DFT results

* hexagonal Pa3 Rh1 Sn3 Tc2 (P-62m, No. 189): DFT-r2SCAN modulus of rigidity (G) 50 GPa, Young's modulus 135 GPa
* CaAlB3O7 (Cmme): DFT-r2SCAN modulus of rigidity (G) 130 GPa, Young's modulus 319 GPa